First-principles data

r2SCAN predicts that trigonal Rb3Ag2F9 (P-3m1) has an electron effective mass of 2.30 m₀.